Simulation summary

triclinic CaSb$_{2}$F$_{12}$ (space group #2) was studied in r²SCAN+rVV10, where its mean Bader basin volume (Ca) equals 11.9 Å³, its mean Bader basin volume (Sb) equals 8.2 Å³ and its mean Bader basin volume (F) equals 15.3 Å³.
Within r2SCAN meta-GGA, hexagonal BaZnPb (space group #194) is found to have a mean Bader basin volume (Ba) of 30.6 Å³, a mean Bader basin volume (Zn) of 25.1 Å³ and a mean Bader basin volume (Pb) of 43.4 Å³.